| Formula | Case | Functional | Remark | Mean polar displacement of Sr along a [Å] | Mean polar displacement of Sr along b [Å] | Mean polar displacement of Sr along c [Å] | Ionic polarization from formal charges [μC/cm²] |
|---|---|---|---|---|---|---|---|
| rock-salt SrO with 1 Mg for Sr in 16 formula units | stress-free, space group R3m, pseudocubic axes a ≤ b ≤ c | PBEsol | not checked against measurements; includes local shifts around the defects | 0.025 | 0.025 | 0.025 | 6.6 |